Simulation summary

* B diffusion along the Σ11 (113)[1-10] symmetric tilt grain boundary in bcc W: RPBE (remark: the same calculation in r2SCAN missed its lab check) total activation energy for diffusion along [1$\bar{1}$0] 2.20 eV, total activation energy for diffusion along [33$\bar{2}$] 5.24 eV, minimum activation energy over directions, referenced to bulk diffusion 0.63 eV, effective boundary activation energy with segregation, Q$_{gb}$ + E$_{seg}$, minus the bulk activation energy (lowest-Q direction) -3.49 eV
* Mo diffusion along the Σ11 (113)[1-10] symmetric tilt grain boundary in fcc Rh: DFT-PBEsol (remark: the same calculation in r2SCAN missed its lab check) total activation energy for diffusion along [1$\bar{1}$0] 2.72 eV, total activation energy for diffusion along [33$\bar{2}$] 3.72 eV, minimum activation energy over directions, referenced to bulk diffusion -1.51 eV, effective boundary activation energy with segregation, Q$_{gb}$ + E$_{seg}$, minus the bulk activation energy (lowest-Q direction) -1.52 eV
* O diffusion along the Σ5 (001) twist grain boundary in bcc Mo: RPBE (remark: the same calculation in r2SCAN missed its lab check) total activation energy for diffusion along [310] 0.88 eV, total activation energy for diffusion along [$\bar{1}$30] 0.88 eV
* Zr diffusion along the (11-21)[1-100] symmetric tilt grain boundary in hcp Ru: DFT-r2SCAN (remark: this method missed its lab check) total activation energy for diffusion along [1$\bar{1}$00] 3.19 eV, total activation energy for diffusion along [11$\bar{2}$$\bar{6}$] 3.20 eV, minimum activation energy over directions, referenced to bulk diffusion -1.56 eV, effective boundary activation energy with segregation, Q$_{gb}$ + E$_{seg}$, minus the bulk activation energy (lowest-Q direction) -2.10 eV